Computed values

Task: estimate the hybrid DFT (HSE06) result for a random alloy of YTi0.25V0.75O3 (Pnma).
Answer: calculated band gap 1.2 eV

Q: What does hybrid DFT (HSE06) give for a random alloy of Lu0.5Sc1.5Si2O7 (C2/m)?
A: The calculated band gap is 6.4 eV.

Q: What does hybrid DFT (HSE06) give for a random mixed crystal of Gd0.125Y0.875AlO3 (Pnma)?
A: The calculated band gap is 7.3 eV.

Task: estimate the r2SCAN+U+rVV10 result for MnOs2F12 (P-1).
Answer: calculated band gap 2.1 eV